First-principles data

According to r2SCAN+rVV10, a Pm(0001)/CoPt(001) junction has an interface separation energy of 4.09 J/m^2, a shortest interfacial contact distance of 2.74 Å and a junction contact potential of -1.91 eV.
According to r2SCAN+rVV10 with HSE06 band edges, RuAl(110) deposited on SrMg₂As₂(0001), coincidence cell 3 (remark: this method failed a lab check: a barrier's change between two metals on one substrate) has an electron barrier height of 0.632 eV and a hole barrier height of 1.23 eV.
At the r2SCAN+rVV10 with HSE06 band edges level, BeTe(110) deposited on RuAs₂(001), coincidence cell 2 shows a hole barrier from the film into the substrate of -0.148 eV and an electron barrier from the substrate into the film of 1.24 eV.
According to r2SCAN with HSE06 band edges, CdS(0001) contacted by W (remark: this method failed a lab check: a barrier's change between two contacts on one III–V crystal; this method failed a lab check: a barrier's change between two nitrides or other such compounds on Si or Ge) has an electron barrier height of -0.172 eV and a hole barrier height of 2.34 eV.
At the HSE06 + spin-orbit coupling level, a MgS₀.₅₆₂₅Se₀.₃₁₂₅Te₀.₁₂₅/Cd₀.₁₂₅Mg₀.₈₇₅Se heterostructure on a (110) InP substrate shows an electron barrier from the first layer into the second layer of -0.193 eV, a hole barrier from the first layer into the second layer of 0.128 eV, a calculated Eg(first layer) of 3.22 eV and a calculated Eg(second layer) of 3.16 eV.
At the r2SCAN+rVV10 level, an In(001)/Bi₂Ir₂O₇(100) junction shows an interface separation energy of 2.01 J/m^2, a shortest interfacial contact distance of 2.13 Å and a junction contact potential of -0.420 eV.
According to r2SCAN+rVV10, a β-W(111)/MoB₂(01-12) junction has an interface separation energy of 5.71 J/m^2, a shortest interfacial contact distance of 2.20 Å and a junction contact potential of 0.138 eV.
At the r2SCAN meta-GGA level, a-ZrO₂ with an Y₃Mo metal gate (remark: a learned potential made the glass; this method failed a lab check: effective work function on HfO₂) shows an effective workfunction Φ_eff of 3.56 eV.
At the r2SCAN+rVV10 with HSE06 band edges level, TiPtSn(110) deposited on FeSi(110) shows a hole barrier from the film into the substrate of -0.0160 eV and an electron barrier from the substrate into the film of -0.266 eV.
According to r2SCAN+rVV10, R32 Ni3S2(01-12) on C2/c ZrMo2O8(001) has a shortest interfacial contact distance of 1.81 Å and a dipole potential step across the interface of -0.705 eV.
At the r2SCAN+rVV10 with HSE06 band edges level, P63/mmc WSe2(0001) on F-43m InP(111)B, fit 2 shows a hole barrier from the film into the substrate of -0.310 eV and an electron barrier from the substrate into the film of -0.277 eV.
At the r2SCAN+rVV10 level, a NbP(101)/CaMg₂N₂(0001) junction shows a shortest interfacial contact distance of 1.95 Å and a dipole potential step across the interface of 2.41 eV.